Simulation summary

r2SCAN meta-GGA predicts that Cu₂Pt (space group P6̄2m, hexagonal) has a density of electronic states g(E) within roughly 0.2 eV on either side of the Fermi level of 0.395 states/eV per atom.

AM05 gives Ag2PtCuAl2 (space group C2) (on the lattice of Ir2PtCuAl2) a density of electronic states g(E) within roughly 0.2 eV on either side of the Fermi level of 0.253 states/eV per atom.

HSE06 hybrid DFT gives L12 Fe₃Ga a density of electronic states g(E) within roughly 0.2 eV on either side of the Fermi level of 0.516 states/eV per atom, an electron spin polarization in an energy window around EF of -50.73 % and a maximum atom-resolved spin moment of 2.926 μ_B. In the lab, Fe3Ga (Fm-3m) shows an ordered moment of 2.18 μB (for Fe, 298 K, site D).

HSE06 hybrid DFT gives AlZr₂ (space group P6̄2m, hexagonal) a density of electronic states g(E) within roughly 0.2 eV on either side of the Fermi level of 0.461 states/eV per atom.

WC predicts that AgCoRu (space group I4mm, tetragonal) has a density of electronic states g(E) within roughly 0.2 eV on either side of the Fermi level of 1.284 states/eV per atom, a mean carrier speed at the Fermi energy of 2.579 10⁵ m/s, an electron spin polarization in an energy window around EF of -5.42 % and a maximum atom-resolved spin moment of 0.797 μ_B.

TPSS gives vanadium (space group Pm3̄n, cubic) a density of electronic states g(E) within roughly 0.2 eV on either side of the Fermi level of 1.344 states/eV per atom.

HSE06 hybrid DFT predicts that CuLa (space group P6₃/mmc, hexagonal) has a density of electronic states g(E) within roughly 0.2 eV on either side of the Fermi level of 0.976 states/eV per atom and a mean carrier speed at the Fermi energy of 4.166 10⁵ m/s.

BEEF-vdW predicts that CoO₆Sn₂Zn (space group R3, rhombohedral) has a density of electronic states g(E) within roughly 0.2 eV on either side of the Fermi level of 0.203 states/eV per atom, an electron spin polarization in an energy window around EF of -98.94 % and a maximum atom-resolved spin moment of 2.617 μ_B.

SOGGA11 predicts that corundum-type V2O3 (space group R-3c) (+2.4% uniaxial strain along [0001]) has a density of electronic states g(E) within roughly 0.2 eV on either side of the Fermi level of 0.582 states/eV per atom, an electron spin polarization in an energy window around EF of 48.71 % and a maximum atom-resolved spin moment of 1.056 μ_B. In the lab, unstrained V2O3 (R-3c) shows an ordered moment of 1.2 μB (for V).

DFT (PBEsol) predicts that S₅TeTi₂W (space group P3m1, trigonal) (in the unit cell of WMo₂S₅Te) has a density of electronic states g(E) within roughly 0.2 eV on either side of the Fermi level of 0.563 states/eV per atom, an electron spin polarization in an energy window around EF of 26.32 % and a maximum atom-resolved spin moment of 0.464 μ_B.

HSEsol predicts that GaNiPdZr (space group F4̄3m, cubic) (in the unit cell of ZrPdNiSn) (remark: doubtful: the cells may be in different spin or electronic states, so their differences needn't come from the stated change) has a density of electronic states g(E) within roughly 0.2 eV on either side of the Fermi level of 0.532 states/eV per atom.

HSE06 hybrid DFT predicts that Ga3Al5 (space group Cmmm) (remark: doubtful: it relaxed to a cell whose proportions differ from the given one's by over 8%) has a density of electronic states g(E) within roughly 0.2 eV on either side of the Fermi level of 0.345 states/eV per atom.

WC gives Ge2C (space group I-4m2) a density of electronic states g(E) within roughly 0.2 eV on either side of the Fermi level of 0.069 states/eV per atom.

HSE06 hybrid DFT predicts that rock-salt ZrC (space group Fm-3m) (+2% uniaxial strain along [111], other dimensions held) has a density of electronic states g(E) within roughly 0.2 eV on either side of the Fermi level of 0.105 states/eV per atom, a strain-induced change in total energy of 7.592 meV atom⁻¹ and a uniaxial stress (tension positive) of 9.253 GPa.

r2SCAN meta-GGA predicts that rock-salt indium arsenide (space group Fm3̄m, cubic) (under uniaxial strain of -1.5% in the [110] direction) has a density of electronic states g(E) within roughly 0.2 eV on either side of the Fermi level of 0.532 states/eV per atom, a mean carrier speed at the Fermi energy of 7.945 10⁵ m/s, a strain-induced change in total energy of 1.460 meV atom⁻¹ and a uniaxial stress (tension positive) of -1.387 GPa.

SCAN gives Zr2NbAg (space group P4/mmm) a density of electronic states g(E) within roughly 0.2 eV on either side of the Fermi level of 1.000 states/eV per atom and a mean carrier speed at the Fermi energy of 3.580 10⁵ m/s.